* indium gallium oxide (amorphous, 1 In per 2 Ga), O atom (neighbours Ga at 1.92 Å (which has 6 O), In at 2.08 Å (6 O), In at 2.13 Å (5 O); 3.02 Å from the defect) at interstitial H (charge -1; as H on metal; nearest metals In at 1.8 Å, Ga at 2.1 Å, Ga at 3.1 Å, Ga at 3.4 Å and Ga at 3.7 Å): r2SCAN ΔSCF (remark: not checked against measurements; a learned potential made the glass; usually not the lowest form at this charge; without the cell's charged background, about 0.2 eV higher per unit of positive charge) O 1s binding energy relative to the average for oxygen in the defect-free film -1.30 eV
* cleavage of the Ge–Si bond by aqueous F⁻ in the GeH(GeH3)(SiH3)-SiH3 cluster model of SiGe, 3 further explicit waters, etchant at 1 mol/L, direct path with no adduct: ωB97M-V/C-PCM//B3LYP-D4 (remark: this method missed its lab check; no saddle was found, so a constrained structure stands in for it) free energy of TS1 (forming Ge-F, breaking Ge-Si) relative to isolated reactants at 25 °C 169.3 kJ/mol, ΔG_TS2 relative to the free reactants (Ge-O bond forming, T = 25 °C) 179.3 kJ/mol
* amorphous Ga2O3, Ga atom (bonded to 4 O; to 5 O without the defect; 3.27 Å from the defect) at an O vacancy (charge +2; the missing O was bonded to 2 Ga; nearest metals Ga at 2.4 Å, Ga at 2.7 Å, Ga at 3.0 Å, Ga at 3.3 Å and Ga at 3.5 Å): r2SCAN (remark: not checked against measurements; a learned potential made the glass; without the cell's charged background, about 0.2 eV higher per unit of positive charge; with the core hole its sign may differ) initial-state Ga 1s core-level binding energy shift relative to the Ga average in the defect-free film 0.29 eV, Ga 1s binding energy shift in the initial-state approximation, relative to the same atom without the defect 0.22 eV
* dissociative attachment of a free electron to TeO2Cl (gas phase, products TeOCl⁻ and O): PBE0-D3(BJ)//ωB97X-D3(BJ) (remark: not checked against measurements; a ground state's spin is unsure) thermochemical onset at 0 K 0.19 eV
* gas-phase ion-pair formation e⁻ + Mo(CO)3(PMe3) → Mo(CO)2(PMe3)⁻ + CO⁺ + e⁻: ωB97M-V//ωB97X-D3(BJ) (remark: not checked against measurements) thermochemical onset at 0 K 15.31 eV
* the reaction CH3C* → CH2C* + H* on Cu(111): rev-vdW-DF2 (remark: this method missed its lab check) activation barrier relative to the adsorbed reactant 1.15 eV
* single interstitial Cd atom in a-SiO2, mean over cells' lowest sites: r2SCAN (remark: not checked against measurements; a learned potential made the glass) E(2+/+) - E_VBM 1.89 eV, E(+/0) - E_VBM 2.46 eV
* single C atom inserted into amorphous TiSi, in one cell, at the highest saddle of the easiest endless path, with nearby atoms Si 1.80, Ti 1.99, Ti 2.12, Ti 2.15 Å away, without zero-point energy: RPBE on rescaled r2SCAN geometries (remark: not checked against measurements; for H in metallic glasses such barriers are mostly above the measured ones; a learned potential made the glass) activation energy of permeation (per atom, from diamond) 1.43 eV, diffusion energy barrier 2.05 eV
* Si–N hydrolysis at Si(OH)2-NH in cyclic Si(OH)2NH(SiH2NH)3 (silicon nitride cluster model, aq, H3PO4-assisted), 3 further explicit waters, etchant at 1 mol/L, associative path: LC-ωPBE-D3(BJ)/SMD//B3LYP-D4 (remark: this method missed its lab check) relative free energy of the product complex (PC) at 25 °C, with the sum of the isolated reactants set to zero -18.1 kJ/mol
* w-AlP with a 180° domain wall on (31-40), an IDB* with a kink every 3½ cells, whose step moves those kinks: r2SCAN+rVV10 (remark: not checked against measurements; small changes of the gap are unreliable) calculated band gap (of a single domain, on the supercell's k-mesh) 2.26 eV, calculated band gap (with the walls, on the supercell's k-mesh) 2.25 eV, VBM energy measured from the VBM of a single domain 0.01 eV, change in conduction band minimum from the single-domain value 0.00 eV
* Ar + Sr system (two neutral atoms in free space), lowest electronic state found, the interaction energy over the bare nuclei's repulsion: scalar-relativistic r2SCAN (remark: not checked against measurements) screening function χ at an internuclear separation of 2 Å 0.000950, screening function χ at an internuclear separation of 2.2 Å 0.000527, screening function χ at an internuclear separation of 2.4 Å 0.000298, screening function χ at an internuclear separation of 2.6 Å 0.000179, screening function χ at an internuclear separation of 2.8 Å 0.000116, screening function χ at an internuclear separation of 3 Å 8.2e-05
* Si(111), with one CH3 on each top Si atom: r2SCAN+rVV10 (remark: a thin slab's edges, which may be those of its other face) valence band edge energy on the absolute vacuum scale -3.96 eV, CBM energy relative to vacuum -2.73 eV
* bond-breaking step MoOCl4* → MoCl4* + oxygen adatom on molybdenum (110) with a preadsorbed C2H5 density of 3.6 nm⁻², 1.12 nm² cell: r2SCAN+rVV10//rev-vdW-DF2 (remark: the same calculation in rev-vdW-DF2 missed its lab check on clean surfaces' barriers; the layer rearranges into a higher form than its reference, and a lower one may exist; an adsorbed state may be short-lived; it may split as it lands; the barrier may be too high, as the path starts above the reactants' lowest state) activation barrier relative to the adsorbed reactant 0.43 eV
* c-indium oxide, silicon dopant on an indium site, on the 8a site with 6 O neighbours at a mean 2.18 Å: r2SCAN with HSE06 band edges + a hydrogenic model with r2SCAN's band mass (remark: the host's gap may be too narrow; this method missed its lab check) E(+/0) - E_VBM 2.58 eV, E_CBM - E(+/0) 0.03 eV
* In/Ta co-doped tetragonal HfO2 (P42/nmc) with 12.5% In and 12.5% Ta on the cation sites, stress-free, one quasi-random Hf24In4Ta4O64 cell: r2SCAN+rVV10 (remark: this method missed its lab check; the tetragonal cell is distorted, and is tetragonal only on average) average clamped static dielectric constant 54.9, lowest principal static κ at fixed strain 17.3, middle eigenvalue of the static dielectric tensor at fixed strain 45.1, largest eigenvalue of the static dielectric tensor at fixed strain 102.2
* bare W(110), reaction MoCl5 → MoCl4* + Cl* at a full inhibitor layer of diethyl disulfide (bound by Et2S2 → 2 C2H5S*; 2.7 per nm²), less one molecule per cell,, 1.48 nm² cell: rev-vdW-DF2//r2SCAN+rVV10 (remark: not checked against measurements; the inhibitors move aside, over an unknown barrier) adsorbed-product state energy with respect to the isolated reactants -5.73 eV